{"compound": "Cu2Au", "space_group": "No. 62", "method": "r²SCAN", "average atomic basin volume of copper from Bader analysis [Å3]": 11.3, "average atomic basin volume of gold from Bader analysis [Å3]": 18.1}
{"compound": "K2NpSnSe4", "space_group": "No. 10", "method": "r2SCAN+rVV10", "hull distance [meV atom⁻¹]": 13, "cohesion energy [eV/atom]": 3.97, "volumetric mass density [g cm⁻³]": 5.24, "DFT+SOC formation energy [eV/atom]": -1.336}